Computed values

hydroxylated monoclinic HfO2(-111) with terminal and bridging OH densities of 2.3 and 2.3 nm⁻² respectively, band of the bend of OH bonded to two Hf (the lower in wavenumber of 2 such; 3 modes per cell) at the reacting site before the step O-H* + HfI4 → O-HfI3* + HI, cell area 1.3 nm² by rev-vdW-DF2 (remark: not checked against measurements) → IIR per cell (E ⊥ surface) 94 km/mol
shorted ferroelectric capacitor whose RuO2(110) electrodes meet the P4mm BaTiO3(001) film with their O planes, 11 cation planes thick, ending in TiO2, rutile RuO2 strained to fit the film, abrupt single-domain model, planes counted from the interface that the polarization points away from by r2SCAN+rVV10 (remark: not checked against measurements) → out-of-plane polar cation–anion displacement in cation layer 7 0.08 Å, out-of-plane polar cation–anion displacement in cation layer 8 0.06 Å, out-of-plane polar cation–anion displacement in cation layer 9 0.08 Å, out-of-plane polar cation–anion displacement in cation layer 10 0.05 Å, out-of-plane polar cation–anion displacement in cation layer 11 0.02 Å
Al–O bond cleavage in Al(OH)F(H2O)-OAl(OH)2(H2O) (a cluster model of Al2O3) by HF in aqueous solution, explicit solvation by 3 further H2O, 1 mol dm⁻³ etchant, mechanism in which the metal first coordinates the new ligand by PBE0-D3(BJ)/SMD//B3LYP-D4 (remark: this method missed its lab check; the metal has fewer neighbors than in many solids, so may react far more easily than its film; the metal may hold too few waters; ωB97M-V's barriers on metals are below measured ones; forms with a further bridge, which can be much lower, were left out) → overall free-energy barrier ΔG‡ (25 °C, largest climb from the reactants or any earlier minimum) 55.2 kJ/mol, log₁₀(k_TST/s⁻¹) per bond (25 °C, [etchant] = 1 M) 3.1
a-InGaO (In:Ga = 2:1), H atom (neighbours In at 1.76 Å (which has 5 O), In at 2.22 Å (6 O); nearest O at 2.16 and 2.41 Å) at interstitial H (charge -1; as H on metal; nearest metals In at 1.8 Å, In at 2.2 Å, Ga at 2.3 Å, In at 2.6 Å and Ga at 3.5 Å) by HSE06 on r2SCAN geometries (remark: such values missed their lab check, which had only other elements; a learned potential made the glass; usually not the lowest form at this charge) → NQCC C_Q for ²H 0.051 MHz, quadrupolar asymmetry parameter ηQ 0.34
(100) silicon with a 2×1 dimer reconstruction and every dimer atom singly H-terminated, etch step (*O)2(*SiH)SiH + H2O2(g) → (*O)(*SiH)SiH(OH) + *OOH (H2O2 breaking the Si-O back bond; O inserted in two of its back bonds), 1.18 nm² surface cell by r2SCAN+rVV10 → length of the newly formed Si–O bond in the product 1.62 Å, length of the new O-O bond in the product 1.48 Å
magnesium oxide, Sc substituting for Mg (ScMg) by r2SCAN with HSE06 band edges (remark: a further charge may be stable; this method missed its lab check) → most positive stable charge 1 e, lowest thermodynamically stable charge state 0.00 e
α-Al2O3 (R-3c), Ge on Al's site, charge +1 by r²SCAN → shortest Ge–O distance around Ge (×3) 1.85 Å, force constant k of the Ge–O stretch (3 nearest O atoms) 11.5 eV/Å², Ge–O distance (4th to 6th nearest O atoms) 1.96 Å, k_stretch(Ge–O) for the 4th–6th nearest O 4.5 eV/Å²
HZO (Pc, no. 7), N substituting for O (NO), polar orthorhombic phase, Hf and Zr in alternate (001) planes, charge 0, spin 1/2, on the O site with 2 Hf and 1 Zr at a mean 2.11 Å, about C1 symmetry, nucleus: O with 2 Hf at 2.13 to 2.26 Å and 2 Zr at 2.13 to 2.28 Å, 2.84 Å from the atom with the most spin by DD-PBE0 on HSE06 geometries (remark: this charge is never the stable one) → ¹⁷O isotropic hyperfine coupling constant -6.64 MHz, anisotropic ¹⁷O hyperfine coupling constant b (A∥ = a + 2b) -3.94 MHz, ¹⁷O quadrupole coupling constant -1.19 MHz, atomic spin population (Voronoi partitioning) 0.023 electrons
rutile TiO2 with 1 Sn for Ti in 8 formula units, (101) film clamped to the lattice of SnO2, space group P1, the ideal rutile cell's axes by GGA-PBEsol (remark: not checked against measurements; for one orientation of the dopants; undoped rutile TiO2 comes out much too soft; includes local shifts around the defects) → mean polar displacement Δ_Ti along a 0.030 Å, mean polar off-centring of titanium along the b axis 0.033 Å, average polar shift of Ti in the c direction 0.009 Å
O diffusion along the (11-21)[1-100] symmetric tilt grain boundary in hcp Ru by RPBE (remark: the same calculation in r2SCAN missed its lab check) → segregation energy from the energetically most favorable site in bulk ruthenium (negative if exothermic) -0.57 eV
hydroxylated tetragonal SrTiO3(001), SrO-ended, with 3.3 OH that bridge two Sr and 3.3 lattice OH per nm², band of the O-H stretch of OH bonded to two Sr (4 modes per cell), cell area 1.2 nm² by r2SCAN+rVV10 (remark: the real surface's full reconstruction is left out) → mean bond length ⟨r⟩ of the stretching bonds 0.959 Å, longitudinal Cartesian force constant between the bonded atoms 51.3 eV/Å²
tantalum disilicide (P6_222, no. 180), Si lattice sites left vacant at random, 3.2 defects per 100 lattice sites, i.e. 5% of the Si sublattice by r2SCAN on PBEsol geometries → rough proportion of the projected density of states (PDOS) at the Fermi energy due to tantalum 84 %, rough proportion of the projected density of states (PDOS) at the Fermi energy due to silicon 16 %
gas-phase dissociative ionization e⁻ + W(OMe)4 → W(OMe)3⁺ + OCH3 + 2 e⁻ by PBE0-D3(BJ)//ωB97X-D3(BJ) (remark: not checked against measurements) → thermochemical reaction threshold ΔE(0 K) 9.39 eV
zirconium nitride (Fm-3m, no. 225), free-standing (111) slab, 1.19 nm thick,, 9 atomic layers, Zr-terminated on both sides, T = 300 K, transport along [1-21] by PBEsol on rescaled r2SCAN geometries (remark: not checked against measurements) → conductance per unit width in the ballistic limit (Fermi energy shifted by -0.2 eV) 12.0 G₀/nm, conductance per unit width in the ballistic limit (Fermi energy shifted by -0.1 eV) 11.3 G₀/nm, conductance per unit width in the ballistic limit (Fermi energy shifted by +0.1 eV) 9.78 G₀/nm, conductance per unit width in the ballistic limit (Fermi energy shifted by +0.2 eV) 10.1 G₀/nm
surface decomposition of TiF3* to TiF2* + F* on the Si termination of TiSi2(111) in the C54 phase by RPBE//rev-vdW-DF2 (remark: this method puts whole depositions too far uphill) → energy of reaction with all species adsorbed separately 0.28 eV
α-quartz silica, O self-interstitial (O(i)), charge state -2 by r²SCAN (remark: such values missed their lab check) → initial-state O 1s core-level binding energy shift relative to the pristine crystal for an atom 3.0 Å from the defect center -2.45 eV, O 1s BE shift vs. the defect-free crystal in the initial-state approximation (single atom 3.1 Å from the defect centre, 3rd highest in value of 3 environments at this distance) -2.63 eV, oxygen 1s initial-state chemical shift in binding energy, referenced to the perfect lattice, for the atom with the 2nd highest value among 3 distinct kinds lying 3.1 Å from the centre of the defect -1.67 eV, initial-state ΔEB(O 1s), defective minus perfect crystal, for a single atom 3.1 Å from the defect centre (highest signed value of 3 site types there) -1.47 eV, initial-state O 1s core-level binding energy shift relative to the pristine crystal for an atom 3.4 Å from the defect center -1.47 eV, initial-state O 1s core-level binding energy shift relative to the pristine crystal for an atom 3.5 Å from the defect center -2.91 eV
monoclinic zirconia (P2_1/c, no. 14), Os substituting for Zr (OsZr), minimum-energy configuration at every charge state by HSE (remark: the supercell may bias an open shell's anisotropy; not checked against measurements) → minimum principal component of the elastic dipole tensor, charge state +1, Fermi level at the valence band maximum (positive for expansion) -12.2 eV, elastic dipole P_mid (intermediate eigenvalue, positive for outward expansion of the crystal), charge +1, EF = VBM -1.6 eV, largest eigenvalue of the defect force-dipole tensor at charge +1, with the Fermi level at the valence band edge (positive when the defect expands the lattice) 5.3 eV
an isolated pair of neutral As and Zr atoms, lowest electronic state found, the interaction energy over the bare nuclei's repulsion by scalar-relativistic r2SCAN (remark: not checked against measurements; r2SCAN's free Zr atom has a configuration that isn't the lowest in CCSD(T)) → screening function of the repulsive pair potential at 1.6 Å 0.000897, screening function of the repulsive pair potential at 1.8 Å 0.000193, screening function of the repulsive pair potential at 2 Å -0.000195, screening function of the repulsive pair potential at 2.2 Å -0.000362
fluorinated wurtzite ZnO(10-10), with 11.9 F per nm², reaction Zn* + 2 F* + 2 SiH4(g) → Zn vacancy + ZnH2(g) + 2 SiH3F(g) at a top Zn atom (originally bonded to 4 F and 1 O), 1.34 nm² cell by r2SCAN+rVV10 (remark: this method missed its lab check on which materials etch; the surface is metastable, as it has a lower form) → overall reaction energy per removed atom 1.50 eV
O replacing N in the TiN(001) / a-Ta2O5 / TiN(001) stack with 5.2 O atoms per nm² in excess, depth in electrode 4.3 Å (from interface 1), coordination 6 Ti, sheet density 8.6×10¹³ cm⁻² by r²SCAN (remark: one site in one model) → distance from the O atom to its nearest bonded neighbour, Ti 2.16 Å, net Bader charge of the O atom -1.47 e
interstitial molecular O2 in amorphous In-Ga-Zn-O with In:Ga:Zn of 3:1:2, located by a void, where at net charge 0 it sits as triplet molecular O2, one end forming a 2.45 Å Zn–O bond and the other O free of metal bonds by HSE (remark: a learned potential made the glass; not checked against measurements, and a related check on crystals missed; one site in one model) → charge-state transition level (0/2−) under the CBM 0.25 eV
H atom loss from gaseous AlH2(CF3) to form AlH(CF3) by B2GP-PLYP-D3(BJ)//ωB97X-D3(BJ) (remark: not checked against measurements) → energy required to break the bond at T = 0 K 3.50 eV
decomposition of adsorbed SiClI2 to adsorbed SiClI and adsorbed I on silicon-terminated TiSi(210) (indexed with b < c < a) by harmonic transition-state theory on optB88-vdW//rev-vdW-DF2 (remark: the same calculation in rev-vdW-DF2 missed its lab check on barriers; no saddle, as the path falls straight to the products) → decadic logarithm of the forward rate coefficient in s⁻¹ at 200 °C 13.0, decadic logarithm of the forward rate coefficient in s⁻¹ at 300 °C 13.1, decadic logarithm of the forward rate coefficient in s⁻¹ at 400 °C 13.1, log10 of the backward rate constant in site⁻¹ s⁻¹ at 300 °C and unit coverages 11.9
Ga–O bond cleavage in GaF2(H2O)-OGa(OH)2(H2O) (a cluster model of Ga2O3) by HCl in aqueous solution, explicit solvation by 3 extra waters, 1 molar etchant in preassociated form, bond from metal to entering group formed first by PBE0-D3(BJ)/SMD//B3LYP-D4 (remark: this method missed its lab check; includes the metal's uptake of water; the metal may hold too few waters; forms with a further bridge, which can be much lower, were left out) → relative Gibbs energy of the pre-reactive complex (25 °C, separated reactants as zero) -41.7 kJ/mol, Gibbs energy of activation Δ‡G for TS1 measured from the isolated reactants (formation of the Ga-Cl bond, 25 °C) -5.5 kJ/mol, ΔG of the intermediate vs. separated reactants (bond intact, new ligand other than H2O on the metal, 25 °C) -50.0 kJ/mol, ΔG of TS2 vs. separated reactants (Ga–O cleavage, 25 °C) -9.2 kJ/mol, relative Gibbs energy of the post-reaction complex (25 °C, separated reactants as zero) -30.7 kJ/mol
layered hexagonal AlN co-doped with 16.7 cat% Mg and 16.7 cat% Si, held flat, unstressed, disorder represented by a single Al32Mg8Si8N48 quasirandom cell by r2SCAN+rVV10 → cell volume divided by the number of cation sites 19.56 Å^3, c/a lattice parameter ratio 1.255
CH2CO adsorbed on Mo(110) by r2SCAN+rVV10//rev-vdW-DF2 (remark: the same calculation in rev-vdW-DF2 missed its lab check) → adsorption energy (negative values indicate binding) -3.07 eV, formation energy taking CH4(g), H2O(g) and H2(g) as reference states 1.22 eV
bcc Mo(110) / CrB-type HfAl(001) junction, bottom-to-top order, commensurate at 12:5 surface unit cells, ≤2.6% strain, close-packed directions aligned by r2SCAN + Landauer transport (remark: this method missed its lab check on sharp joins of pure metals; an idealized interface; it has moments that may be an artifact) → RA 2.88 fΩ m², mean reflection coefficient for electrons arriving from the bottom Mo layer 80.4 %, ⟨R⟩ from the top HfAl side 47.0 %, G/A (Landauer) 0.2212 ×10¹⁵ S/m²
gas-phase dissociative electron attachment e⁻ + PbMe → Pb⁻ + CH3 by CCSD(T)//ωB97X-D3(BJ) (remark: not checked against measurements) → thermochemical reaction threshold ΔE(0 K) 1.04 eV
bare NiAl(110), reaction HfCl4 → HfCl3* + Cl* at a full inhibitor layer of aniline (bound by aniline → C6H6N* + ½ H2; 4.3 per nm²), 0.92 nm² cell by rev-vdW-DF2//r2SCAN+rVV10 (remark: not checked against measurements; the inhibitors move aside, over an unknown barrier) → reaction energy with the products still adsorbed, referenced to the separated reactants 0.46 eV
the gas-phase dissociative ionization e⁻ + IrCp(CO)(PH3) → IrCp(PH3) + CO⁺ + 2 e⁻ by B2GP-PLYP-D3(BJ)//ωB97X-D3(BJ) (remark: not checked against measurements) → thermochemical reaction threshold ΔE(0 K) 17.41 eV
amorphous SiBCN containing 8 atomic percent hydrogen (modeled as Si28B24N54C8H10), reaction B-C + H2O → B-OH + H-C of one molecule with one B-C bond, one representative bond, d(B–C) = 1.61 Å, attacked B bound to 2 N + 1 C, leaving C to 1 B + 3 Si, angles to the bond at C = 102°, 110°, 132° by r2SCAN on r2SCAN+rVV10 geometries (remark: the same calculation in r2SCAN+rVV10 missed its lab check on reaction energies; the glass is a bond-switching model; this glass's gap and easiest reactions may be those of defects) → net reaction energy E_rxn (reference: molecule in vacuum and empty glass matrix, negative values favorable) -0.85 eV
O-terminated TiN(111) with 1 ML O on the sites of the next N layer and H on 1/3 of the O atoms, reaction O-H* + MoCl5 → O-MoCl4* + HCl, 0.93 nm² supercell by optB88-vdW//r2SCAN+rVV10 (remark: r2SCAN+rVV10 missed its lab check on barriers; includes a rearrangement of the surface; the saddle may be that of another motion) → energy barrier with respect to the adsorbed state 0.96 eV